Computed values

Formula  Space group  Functional  Result
C13H9BrF3N  P21/m  r²SCAN+rVV10  electron density of states mass 3.0 m_e; effective density of conduction states at 300 K 1.3e+20 per cm³; distance to the next conduction band 0.15 eV; hole mass 4.2 m_e; hole density of states mass 5.6 m_e; effective density of valence states at 300 K 3.3e+20 per cm³
Cu2HgSnTe2Se2  Fmm2  HSE06  calculated least direct gap 0.20 eV; calculated band gap with spin-orbit coupling 0.06 eV; calculated least direct gap with spin-orbit coupling 0.08 eV